| formula | symmetry | case | functional | remark | γ_surf [J/m^2] | measured |
|---|---|---|---|---|---|---|
| Rb2AgNiF6(110) surface | Fm-3m | 11.9 Å film | optB88-vdW | doubtful: it includes the strain energy of another functional's geometry | 0.72 | - |
| Nb5Mo4(110) surface | I4/mmm | 6.8 Å film | SevenNet-l3i5 (machine-learned potential) | - | 2.22 | - |
| NbWGe2Si2(100) surface | C2/m | 8.1 Å film | SevenNet-l3i5 (machine-learned potential) | - | 1.01 | - |
| NiAgCu2(11-20) surface | R-3m | 6.6 Å film | r²SCAN | - | 1.46 | - |
| Ga3NAsSb(100) surface | Imm2 | 3.7 Å film | LDA | doubtful: it includes the strain energy of another functional's geometry | 0.51 | - |
| silica(001) surface | P2_1/c | 12.3 Å film | GGA-PBEsol | - | 0.55 | SiO2 (phase not stated): mean surface energy = 0.287 J/m² (surface free energy in vacuo) |
| BaAg2Zn2(100) surface | I4/mmm | 9.4 Å film | TM | doubtful: it includes the strain energy of another functional's geometry | 0.84 | - |
| CaY2Pd(110) surface | P4/mmm | 7.5 Å film | HSE | doubtful: it includes the strain energy of another functional's geometry | 0.78 | - |